Computed values

BLYP gives As$_{2}$Ba$_{3}$S$_{8}$ (space group P$\bar{3}$m1, trigonal) an electron effective mass m* of 0.40 m_e.
optB88-vdW predicts that O$_{2}$Pb$_{2}$Se$_{2}$Zr (space group I4/mmm, tetragonal) has an electron effective mass m* of 0.31 m_e.
PBEsol predicts that Mg2HgZnSe3S (space group Cm) (at 3 GPa) has an electron effective mass m* of 0.14 m_e.
rev-vdW-DF2 gives CuSbSeTe (space group R$\bar{3}$m, rhombohedral) an electron effective mass m* of 0.12 m_e.
MS1 predicts that C8H8Br4 (space group P21/c) (at 2 GPa) (remark: doubtful) has an electron effective mass m* of 2.07 m_e.
r2SCAN+D3(BJ) gives C4H20B4Cl2P2O6 (space group P-1) (remark: doubtful) an electron effective mass m* of 8.54 m_e.
HSE06+D3(BJ) predicts that C$_{16}$H$_{16}$N$_{2}$Se$_{4}$ (space group P$\bar{1}$, triclinic) (remark: doubtful) has an electron effective mass m* of 2.21 m_e.
vdW-DF3-opt1 predicts that Ag$_{3}$NO$_{3}$Se (space group R3c, rhombohedral) (uniaxial strain ε = +1.5% along [1$\bar{1}$00]) has an electron effective mass m* of 0.50 m_e.
rVV10 predicts that C$_{8}$H$_{5}$ClN$_{4}$ (space group P$\bar{1}$, triclinic) (at 1.5 GPa) has an electron effective mass m* of 1.38 m_e.
r2SCAN predicts that Ba$_{2}$Ca$_{4}$GeO$_{14}$Si$_{3}$ (space group Pm, monoclinic) has an electron effective mass m* of 0.48 m_e.
PBEsol gives Li$_{8}$O$_{8}$SiSn (space group Amm2, orthorhombic) an electron effective mass m* of 0.65 m_e.
HISS gives GaIn$_{3}$P$_{2}$Sb$_{2}$ (space group Amm2, orthorhombic) an electron effective mass m* of 0.07 m_e.